When Co$_6$Nb$_5$Ta$_2$ in R-3m, No. 166 is calculated with r²SCAN, the total magnetic moment per atom is 0.0 μ_B/atom. When LaHBr in R-3m, No. 166 is calculated with r2SCAN+D4, the interlayer sliding barrier is 0.91 meV/Å² and the sliding energy barrier (higher value if there are two interlayer gaps) is 0.91 meV/Å². We ran r2SCAN+rVV10 on a neutral silver vacancy defect (v$_{\mathrm{Ag}}$) in ordered AgGaTe$_{1.5}$Se$_{0.5}$ in C2, No. 5 (Ag-rich growth conditions) and found that its energy of formation is 0.4 eV. When Bi$_2$Sn$_3$Sb$_6$ in R-3m, No. 166 is calculated with r2SCAN+rVV10, the computed electronic band gap is 0.0 eV. We ran r2SCAN+rVV10 on LaGaSn in P3m1 and found that its shear modulus μ is 42 GPa and its elastic modulus (E) is 104 GPa. We ran r2SCAN+rVV10 on Al$_3$Y$_6$O in Cmc2$_1$, No. 36 and found that its volume is 25 A^3/atom. We ran r2SCAN+rVV10 on Ta$_2$Te in P4/nmm, No. 129 and found that its total magnetic moment per atom is 0.0 μ_B/atom. We ran RPBE on the (1 1 2) CuNi$_4$La$_2$Ge$_3$ surface in P-4m2, No. 115 and found that its ΔE_CO* (RPBE) is -1.40 eV.